DFT results

An O vacancy defect paired with substitutional P on the Si site (Vac<sub>O</sub>–P<sub>Si</sub>) in alpha-quartz SiO<sub>2</sub> (charge 0, spin 1/2, about C1 symmetry, nucleus: O with 2 Si at 1.62 to 1.64 Å, 1.64 Å from the atom with the most spin) was studied in DD-PBE0 on HSE06 geometries, where its isotropic ¹⁷O hyperfine coupling a equals -41.8 MHz, its axial ¹⁷O hyperfine coupling b (A∥ = a + 2b) equals -3.24 MHz, its quadrupole coupling eQVzz/h of ¹⁷O equals -5.80 MHz and its net spin on the atom (in its Voronoi cell) equals 0.022 electrons.
Within HSE, an O vacancy defect (Vac<sub>O</sub>) in θ-Al<sub>2</sub>O<sub>3</sub> (#12) (charge +1, spin 1/2, on the O site with 3 Al at a mean 1.83 Å, about Cs symmetry, nucleus: O with 3 Al at 1.76 to 1.89 Å, 3.45 Å from the atom with the most spin, mean of 2 alike) (remark: this charge is never the stable one) is found to have an isotropic ¹⁷O hyperfine coupling a of -10.0 MHz, an axial ¹⁷O hyperfine coupling b (A∥ = a + 2b) of -2.11 MHz, a quadrupole coupling eQVzz/h of ¹⁷O of 3.48 MHz, a field-gradient asymmetry η of 0.11, a net spin on the atom (in its Voronoi cell) of 0.017 electrons and a net s spin on the atom (in its PAW sphere) of 0.001 electrons.
As on Hf's site in monoclinic HfO2 (P21/c) (charge -2, spin 1/2, about C1 symmetry, nucleus: O with 3 Hf at 2.05 to 2.15 Å, 2.95 Å from the atom with the most spin) was studied in PBEsol on HSE06 geometries (remark: this charge is never the stable one), where its isotropic ¹⁷O hyperfine coupling a equals -11.3 MHz, its axial ¹⁷O hyperfine coupling b (A∥ = a + 2b) equals -1.62 MHz, its quadrupole coupling eQVzz/h of ¹⁷O equals 0.76 MHz and its net spin on the atom (in its Voronoi cell) equals 0.020 electrons.